DFT results

bixbyite In2O3 in #206, potassium atom occupying an indium lattice site, S6-symmetric In site, charge -2 by DFT (r2SCAN) (remark: rough, as an atom is too loosely held to be harmonic) => k_stretch(K–O) for the 6 nearest O atoms 2.5 eV/Å²